Computed values

reaction Ni(dmap)2(g) + Si2H6(g) → Ni(s) + 2 SiH3OCH(CH2N(CH3)2)(CH3)(g), dmap: 1-dimethylamino-2-propoxide; ωB97M(2) with measured sublimation enthalpies (remark: the same calculation in ωB97M-V missed its lab check); reaction enthalpy at 298 K -1.60 eV